Relaxed structures from a DFT study of the aqueous cleavage of the Nb-N bond of NbO(OH)2-NHNbO(OH)2 (a cluster model of the oxidised surface of a nitride of Nb) by acid hydrolysis with H3O⁺; 3 further explicit waters, hydrolysis

They can include metastable forms and fragments. Learned potentials proposed many of the starting structures.

The products' complex (14 H, 1 N, 2 Nb and 10 O atoms, charge +1, singlet), relaxed in B3LYP-D4 in a continuum of water:
27
pbc="F F F"
O 0.652 0.979 -1.936
Nb -0.53 2.046 -0.798
O -2.047 0.804 -1.042
O -0.521 1.794 1.146
N 1.483 3.109 -0.311
Nb -0.066 -2.506 0.802
O 1.384 -2.522 2.08
O -0.951 -0.727 1.76
O -1.345 -1.706 -0.827
O -1.111 3.545 -1.424
O 1.379 -0.912 -0.12
O -1.267 -3.473 1.578
O 0.601 -3.689 -0.569
H 1.263 -2.916 2.958
H -1.66 -0.749 -0.887
H 2.161 2.466 0.107
H -1.892 -0.777 1.99
H -0.687 2.485 1.805
H 1.362 3.88 0.353
H 1.183 -0.299 -0.872
H -1.084 -1.972 -1.723
H 1.986 -0.438 0.47
H 0.155 -4.521 -0.791
H 1.229 1.335 -2.631
H -2.856 1.019 -1.53
H 1.93 3.507 -1.142
H -0.752 0.236 1.554

The reactants' complex (14 H, 1 N, 2 Nb and 10 O atoms, charge +1, singlet), relaxed in B3LYP-D4 in a continuum of water:
27
pbc="F F F"
O -0.618 0.408 2.855
Nb 0.665 -0.138 1.83
O 2.304 -0.847 0.21
O 1.154 1.584 0.975
N -0.637 -0.798 0.221
Nb -0.702 -0.067 -1.892
O 1.021 -0.174 -2.124
O -3.023 0.099 -1.209
O -1.266 1.077 -3.351
O 1.049 -1.878 2.581
O -1.258 -1.81 -2.494
O -0.784 1.821 -0.738
O 2.494 0.401 3.025
H 2.018 -0.638 -0.711
H 1.999 1.687 0.511
H -1.6 -0.801 0.57
H -3.297 0.961 -0.856
H -2.14 1.497 -3.382
H -0.404 -1.788 0.075
H 1.847 -2.396 2.392
H -3.684 -0.129 -1.882
H -2.187 -2.092 -2.51
H 2.547 -1.786 0.205
H -0.814 2.633 -1.27
H -0.035 1.911 -0.072
H 2.667 -0.077 3.853
H 2.682 1.34 3.189
